First-principles data

With r²SCAN ΔSCF on r²SCAN+rVV10 geometries, we obtain for a Mo atom (in C5MoO5; bonded to 5 C, and to O of the surface) of reacted Mo(CO)6 (split into C5MoO5 (on Mo and O) and CO (on Mo)) on Mo(110) surface with a 1/2 ML (2×1) oxygen overlayer in threefold sites (surface coverage 0.89 nm⁻²) (remark: its lab check passed, but had no case like this; other products may be lower; less sure for a transition metal in a compound) a core-level Mo 3d5/2 binding energy (from the Fermi level, calibrated to one measured line) of 228.18 eV, a core-level Mo 3d5/2 binding-energy shift (relative to the substrate's own line) of 0.29 eV, an initial-state part of the Mo 3d5/2 shift (relative to the substrate's own line) of -0.13 eV and a final-state (screening) part of the Mo 3d5/2 shift (relative to the substrate's own line) of 0.42 eV.